First-principles data

Task: estimate the AM05 result for cubic Pd3Fe [#221] (on the lattice of Ni3Fe).
Answer: DOS near EF (about ±0.2 eV) 1.000 states/eV per atom, Fermi velocity averaged over the Fermi surface 3.051 10⁵ m/s, spin polarisation near the Fermi level -52.78 % and largest atomic spin magnetic moment 2.705 μB
In experiments on unstrained Pd3Fe (AuCu3 type, Pm-3m), the ordered moment is 2.73 μB (for Fe, literature value, atomic order possibly incomplete).

Task: estimate the GGA-PBEsol result for Li [Im-3m].
Answer: DOS near EF (about ±0.2 eV) 0.481 states/eV per atom, Fermi velocity averaged over the Fermi surface 8.341 10⁵ m/s, VRH shear modulus G 4.16 GPa, aggregate Young's modulus Y (VRH) 11.32 GPa, C11 14.45 GPa and C12 13.02 GPa
When it is measured, the shear modulus is 4.2 GPa (β (bcc, A2)), the Young's modulus is 11.47 GPa, the C11 is 13.5 GPa (bcc, 298 K) and the C12 is 11.4 GPa (300 K).

Task: estimate the TPSS result for orthorhombic IrGe [#62] (+1% biaxial strain in the (001) plane).
Answer: DOS near EF (about ±0.2 eV) 0.531 states/eV per atom, ΔE vs. the undeformed cell 2.499 meV atom⁻¹ and avg. in-plane stress (+ = tension) 2.502 GPa

Q: What does GGA-PBEsol give for orthorhombic CuCoNi2Al4 [#47] (+2% uniaxial strain along [010], other dimensions held)?
A: The DOS near EF (about ±0.2 eV) is 0.465 states/eV per atom, the ΔE vs. the undeformed cell is 3.038 meV atom⁻¹ and the uniaxial stress (+ tensile, − compressive) is 4.093 GPa.

Q: What does GGA-PBEsol give for AgAuO [P4/mmm] (at 2.5 GPa)?
A: The DOS near EF (about ±0.2 eV) is 0.232 states/eV per atom and the Fermi velocity averaged over the Fermi surface is 7.803 10⁵ m/s.

Q: What does r²SCAN give for orthorhombic MnCoPtNi [#47]?
A: The DOS near EF (about ±0.2 eV) is 0.551 states/eV per atom, the Fermi velocity averaged over the Fermi surface is 5.040 10⁵ m/s, the spin polarisation near the Fermi level is -33.33 % and the largest atomic spin magnetic moment is 3.765 μB.

Task: estimate the LDA (VWN) result for Ni [Fm-3m].
Answer: DOS near EF (about ±0.2 eV) 1.775 states/eV per atom, Fermi velocity averaged over the Fermi surface 2.702 10⁵ m/s, spin polarisation near the Fermi level -79.51 % and largest atomic spin magnetic moment 0.636 μB
In the lab, Ni (Fm-3m) shows an ordered moment of 0.6 μB (fcc, for Ni, 0 K, neutron diffraction).

Q: What does WC give for orthorhombic BaBi2 [#63]?
A: The DOS near EF (about ±0.2 eV) is 0.369 states/eV per atom.

Q: What does WC give for cubic Cu2AgSn [#225]?
A: The DOS near EF (about ±0.2 eV) is 0.211 states/eV per atom and the Fermi velocity averaged over the Fermi surface is 12.61 10⁵ m/s.

Task: estimate the GGA-PBE result for CoNiCu [P3m1] (-1.6% uniaxial strain along [11-20]).
Answer: DOS near EF (about ±0.2 eV) 1.111 states/eV per atom, Fermi velocity averaged over the Fermi surface 2.928 10⁵ m/s, spin polarisation near the Fermi level -69.01 %, largest atomic spin magnetic moment 1.657 μB, ΔE vs. the undeformed cell 2.176 meV atom⁻¹ and uniaxial stress (+ tensile, − compressive) -3.868 GPa

Q: What does GGA-PBEsol give for orthorhombic PbCdSSe [#25]?
A: The DOS near EF (about ±0.2 eV) is 0.106 states/eV per atom.

Q: What does LAK give for cubic Hf3ScN4 [#221] (on the lattice of Hf3TiN4)?
A: The DOS near EF (about ±0.2 eV) is 0.237 states/eV per atom.

Q: What does PBE+D2 give for δ1-molybdenum mononitride?
A: The DOS near EF (about ±0.2 eV) is 0.561 states/eV per atom and the Fermi velocity averaged over the Fermi surface is 6.138 10⁵ m/s.

Task: estimate the GGA-PBE result for trigonal Pb2FeSe2Te [#156].
Answer: DOS near EF (about ±0.2 eV) 0.786 states/eV per atom, spin polarisation near the Fermi level -60.93 % and largest atomic spin magnetic moment 3.035 μB

Q: What does GGA-PBEsol give for Th2PdAu3 [P-6m2]?
A: The DOS near EF (about ±0.2 eV) is 0.776 states/eV per atom.

Task: estimate the vdW-DF-cx result for monoclinic Pd2GeSi [#4] (on the lattice of Ni2GeSi).
Answer: DOS near EF (about ±0.2 eV) 0.245 states/eV per atom